First-principles data

Calculations on the reaction acac* + H2O* → Hacac* + OH* on Ir(100) (Hacac: acetylacetone (enol), acac: acetylacetonate) with optB88-vdW//rev-vdW-DF2 (remark: the same calculation in rev-vdW-DF2 missed its lab check) yield an activation barrier from the separately adsorbed reactants of 0.59 eV.
Calculations on the reaction Rh(C2H4)2(Cp)* + H* → Rh(C2H4)2* + CpH* on Rh(100) with rev-vdW-DF2 (remark: this method missed its lab check; an adsorbate's ring lies on the surface, and has nearly left its metal; the path may rise further; the barrier may be far too high, as the path may not begin at the reactant's lowest pose; only an estimate, as no saddle converged) yield an activation barrier from the separately adsorbed reactants of 0.98 eV.